Simulation summary

Crystal; Case; Theory; Remark; Result
amorphous HfAl2O5; reaction Al-O + HCl → Al-Cl + H-O of one molecule with one Al-O bond, at one 1.8 Å bond picked as typical, with the attacked Al bonded to 5 O, and the leaving O to 2 Al and 1 Hf at angles of 101° and 103° to the bond, in the product; r2SCAN+rVV10; "a learned potential made the glass; other bonds change too; the molecule falls apart with no barrier; the attacked bond doesn't fully break"; "distance of the departing oxygen atom from the attacked aluminum atom 2.02 angstrom; distance of the molecule's chlorine atom from the attacked aluminum atom 2.41 angstrom; Cl(molecule)–H(transferred) distance 2.29 angstrom; separation between the departing oxygen and the hydrogen being transferred 0.98 angstrom"
MgAl₂O₄ (amorphous); reaction Al-O + HF → Al-F + H-O of one molecule with one Al-O bond, at one 1.75 Å bond picked for a low product, with the attacked Al bonded to 4 O, and the leaving O to 2 Al and 1 Mg at angles of 96° and 132° to the bond, in the product; r2SCAN+rVV10; "a learned potential made the glass; other bonds change too; the molecule falls apart with no barrier; the attacked bond doesn't fully break"; "distance of the departing oxygen atom from the attacked aluminum atom 1.76 angstrom; distance of the molecule's fluorine atom from the attacked aluminum atom 2.11 angstrom; F(molecule)–H(transferred) distance 2.76 angstrom; separation between the departing oxygen and the hydrogen being transferred 0.99 angstrom"
amorphous Al3O3N; reaction Al-O + H2 → Al-H + H-O of one molecule with one Al-O bond, at one 1.74 Å bond picked for a low transition state, with the attacked Al bonded to 3 O and 1 N, and the leaving O to 3 Al at angles of 117° and 126° to the bond, with the molecule beside it, before it reacts; r2SCAN+rVV10; a learned potential made the glass; "distance of the departing oxygen atom from the attacked aluminum atom 1.76 angstrom; interatomic distance from the attacked Al center to the attacking H of the reacting molecule 2.41 angstrom; H(attacking)–H(transferred) distance 0.75 angstrom; separation between the departing oxygen and the hydrogen being transferred 2.08 angstrom"
LaAlO₃ (amorphous); reaction Al-O + H2O → Al-OH + H-O of one molecule with one Al-O bond, at a typical 1.78 Å Al–O bond (attacked Al with CN = 4 to O, leaving O bound to 2 Al + 1 La, angles 114° and 122° to the bond), initial state with the molecule next to it; r2SCAN+rVV10; "a learned potential made the glass; other bonds change too"; "distance of the departing oxygen atom from the attacked aluminum atom 1.79 angstrom; distance of the molecule's oxygen atom from the attacked aluminum atom 3.50 angstrom; O(molecule)–H(transferred) distance 0.99 angstrom; separation between the departing oxygen and the hydrogen being transferred 3.14 angstrom"